Calculated properties

Q: What does DFT-r2SCAN give for a (101)-oriented surface of titanium molybdenum nitride (TiMoN2) (Pnma, No. 62)?
A: The surface energy is 1.6 J/m².